| crystal | space group | functional | total magnetic moment per atom [μB/atom] |
|---|---|---|---|
| rhombohedral NaSbSe2 | #166 | r2SCAN+rVV10 | 0.00 |